First-principles data

1. alpha-phase Al$_{2}$O$_{3}$ with a clean exposed (0001) plane, ordered monolayer of the phosphonic acid C12H27O3P (R-PO(OH)2 → RPO3H* + H*, R = dodecyl, H* on a surface anion), 5.11 molecules per nm², 1 per cell: rev-vdW-DF2 (remark: not checked against measurements; protons moved, so the layer isn't quite the equation's product; includes a rearrangement of the surface) ΔE$_{rxn}$ per molecule (vs uncoated surface + gas, negative if favourable) -4.26 eV, monolayer formation energy per unit area from the uncoated surface and the gas (negative if favourable) -21.8 eV/nm²
2. clean (001) surface of monoclinic HfO$_{2}$, ordered monolayer of the amine C4H11N (R-NH2 → RNH2*, R = butyl), 3.79 molecules per nm², 1 per cell: BEEF-vdW on rev-vdW-DF2 geometries (remark: not checked against measurements) ΔE$_{rxn}$ per molecule (vs uncoated surface + gas, negative if favourable) -1.35 eV
3. bare Cu(111) surface, ordered monolayer of the alkyne C20H38 (R-C≡CH → RCC* + ½ H2, R = octadecyl), 5.21 molecules per nm², 2 per cell: BEEF-vdW on rev-vdW-DF2 geometries (remark: not checked against measurements) ΔE$_{rxn}$ per molecule (vs uncoated surface + gas, negative if favourable) -1.19 eV, work function Φ of the uncoated substrate 4.99 eV